Calculated properties

Zn-Hf co-doped wurtzite AlN with 12.5% Zn and 12.5% Hf on the cation sites, stress-free, one quasi-random Al36Zn6Hf6N48 cell | DFT-HSE06 (remark: the same calculation in r2SCAN+rVV10 missed its lab check) | high-frequency dielectric constant perpendicular to the c axis: 4.65 | out-of-plane optical dielectric constant (parallel to c): 4.90